First-principles data

H|Ge1Si2|H at +3% strain with 12.5×10¹² electrons per cm²
functional: DFT (r2SCAN)
ΔEg (Stark): 29 meV
VG: 1.71 V
SiO₂-equivalent thickness of the total gate capacitance: 1.75 nm

CsMoO₄H (space group P2₁/c)
functional: DFT (r2SCAN)
E_form: -1.96 eV per atom